Calculated properties

Calculations on copper aluminium diselenide [#84] with r2SCAN meta-GGA yield a bulk modulus of 13 GPa. As measured, CuAlSe2 (chalcopyrite, I-42d) has a bulk modulus of 84 GPa. With PET-OMAD-S (machine-learned potential), we obtain for In4Al2PSb5 [#156] a bulk modulus of 46 GPa. With AFQMC, we obtain for B2 strontium sulphide (under 1.5 GPa) a bulk modulus of 66 GPa. Experimentally, SrS (Fm-3m) at ambient pressure has a bulk modulus of 58 GPa. Calculations on BaNbB4 [#191] (fixed CaNbB4 cell) with GGA-PBEsol yield a bulk modulus of 275 GPa. Calculations on Sr3TiGeO7 [#107] with MACE-MPA-0+D3(BJ) (machine-learned potential) yield a bulk modulus of 144 GPa. With PET-MAD-S 1.6 (machine-learned potential), we obtain for AuSn [#221] a bulk modulus of 78 GPa. Calculations on Ni7Si [#225] with SevenNet-l3i5 (machine-learned potential) yield a bulk modulus of 183 GPa. With r2SCAN meta-GGA, we obtain for CoNiPd2 [P-6m2] a bulk modulus of 187 GPa. With PET-OMat-S (machine-learned potential), we obtain for Nb5WCo4 [#123] (remark: doubtful: it relaxed to a cell whose proportions differ from the given one's by over 8%) a bulk modulus of 176 GPa. Calculations on Mn2NiMg3 [#123] with MACE-MPA-0 (machine-learned potential) yield a bulk modulus of 58 GPa. With GGA-PBEsol, we obtain for Co2AgSb4 [R-3m] a bulk modulus of 105 GPa. Calculations on BaTiP2 [#166] (fixed BaHfP2 cell) with GGA-PBEsol yield a bulk modulus of 55 GPa. With rVV10, we obtain for La2SiBr2 [#166] a bulk modulus of 28 GPa. With MACE-MPA-0 (machine-learned potential), we obtain for Li2Ba7Cd2P12O40 [#2] a bulk modulus of 39 GPa. With GGA-PBEsol, we obtain for ordered Sr2Zn0.5Cd0.5Sn2OS6 [#81] (fixed Sr4ZnCdGe4O2S12 cell) a bulk modulus of 60 GPa. With r2SCAN meta-GGA, we obtain for ScHfFeGe2 [#12] a bulk modulus of 141 GPa. Calculations on ZrPt3Ge2Si2 [Pm] with r2SCAN meta-GGA yield a bulk modulus of 142 GPa. With GGA-PBEsol, we obtain for Ru2VO6 [#65] a bulk modulus of 275 GPa. With r2SCAN meta-GGA, we obtain for PdAuBi2 [#164] (under 2 GPa) a bulk modulus of 99 GPa. With GGA-PBEsol, we obtain for InAl4P4Sb [Imm2] a bulk modulus of 75 GPa. Calculations on Nb2MnAu9 [#123] with HSE06 hybrid DFT (remark: doubtful) yield a bulk modulus of 142 GPa. With GGA-PBEsol, we obtain for IrBO3 [#167] a bulk modulus of 249 GPa. With GGA-PBEsol, we obtain for VAu3 [#221] a bulk modulus of 162 GPa. With PET-OMat-S (machine-learned potential), we obtain for ordered Ag2HfSe2.5S0.5 [#6] a bulk modulus of 31 GPa. With HSE06 hybrid DFT, we obtain for CuZn [#59] (remark: doubtful: it relaxed to a cell whose proportions differ from the given one's by over 8%) a bulk modulus of 106 GPa. In the lab, CuZn (Pm-3m) shows a bulk modulus of 116 GPa. Calculations on Sr2RhZn [#38] with SevenNet-l3i5 (machine-learned potential) yield a bulk modulus of 38 GPa. With GGA-PBEsol, we obtain for PbPtN [P42/mmc] a bulk modulus of 104 GPa. Calculations on ordered AlSb0.6As0.4 [#5] with r2SCAN meta-GGA yield a bulk modulus of 63 GPa. Calculations on cuprous chloride [#216] (fixed CuBr cell) with PET-MAD-S 1.6 (machine-learned potential) yield a bulk modulus of 20 GPa. Measurements on unstrained CuCl (sphalerite, F-43m) find a bulk modulus of 39.3 GPa. With PET-MAD-S 1.6 (machine-learned potential), we obtain for B2PN [#122] a bulk modulus of 238 GPa. Calculations on Ag7Pt [#12] with EAM (force field) yield a bulk modulus of 112 GPa. Calculations on TaTi3C4 [#221] with GGA-PBEsol yield a bulk modulus of 290 GPa.